Calculated properties

Calculations on cadmium at the germanium position in rutile germania (charge -1, spin 1/2, about D2h symmetry, nucleus: O with 2 Ge at 1.79 Å and 1 Cd at 2.11 Å, 2.11 Å from the atom with the most spin, mean of 2 alike) with HSE06 (remark: the sign means little, as η is near 1) yield a quadrupole coupling eQVzz/h of ¹⁷O of 6.64 MHz and a field-gradient asymmetry η of 0.91.